We ran r2SCAN on a (0001)-oriented Ir₂SnBaO₆ surface (No. 176) and found that its ionization potential is 1.18 eV. When CuOs₃Y₂ (No. 166) is calculated with r2SCAN, with independent particles, the film's extinction coefficient k at 193 nm is 2.07, the film's refractive index n at 193 nm is 1.53 and the thickness for an optical density of 3 at 193 nm is 52 nm. We ran r2SCAN on B5CN4 (R3m) and found that its formation energy is -0.96 eV per atom. We ran r2SCAN on ThNi₂Se₄ (No. 88) and found that its calculated least direct gap is 0.45 eV. When Mg2RuIrO6 (R3) is calculated with r2SCAN, the shear modulus is 92 GPa and the Young's modulus is 242 GPa. When a (101)-oriented Na₉SrC₅N₁₃ surface (No. 123) is calculated with r2SCAN, the surface energy is 0.58 J/m². When WTi (No. 227) is calculated with r2SCAN, the density is 11.93 g/cm³, the cohesive energy is 6.34 eV/atom and the states at Fermi level is 1.38 per eV per atom. When Tl5Fe8S10 (I4/m) is calculated with r2SCAN, the density is 6.13 g/cm³, the energy above competing phases is -11 meV/atom and the cohesive energy is 3.90 eV/atom. We ran r2SCAN+rVV10 on NbTiSi₂Te₂ (No. 99) and found that its bulk modulus is 59 GPa. We ran HSEsol on Li2Bi2Nb2O9 (P-3c1) and found that its calculated least direct gap is 4.29 eV, its calculated band gap with spin-orbit coupling is 3.93 eV, its density is 6.20 g/cm³ and its energy above competing phases is 105 meV/atom. We ran HSE06 on Al₄Zn₃BeSb₄Te₄ (No. 160) and found that its calculated band gap is 2.06 eV. When ordered Ba₀.₅Sr₀.₅CuAs (No. 164) is calculated with r2SCAN, the density is 5.87 g/cm³, the energy above competing phases is 1 meV/atom, the cohesive energy is 3.82 eV/atom and the states at Fermi level is 0.06 per eV per atom. When a (131)-oriented MgDyB₄ surface (No. 65) is calculated with r2SCAN, the work function is 3.58 eV. When Mn₃Sb₂S₆ (No. 36) is calculated with r2SCAN+rVV10, the bulk modulus is 42 GPa. When MgAu4Zn3 (R3) is calculated with r2SCAN, the spin polarisation of the current, negative for the minority spin is 0.00 %, the lowest plasma frequency of any direction is 6.30 eV, the highest plasma frequency of any direction is 6.30 eV, the resistivity times mean free path is 12.7 10⁻¹⁶ Ω m², the resistivity times mean free path, along the best axis is 12.6 10⁻¹⁶ Ω m² and the resistivity times mean free path, along the worst axis is 12.9 10⁻¹⁶ Ω m². We ran r2SCAN on a (0001)-oriented YK₂O₂ surface (No. 164) and found that its surface energy is 0.34 J/m².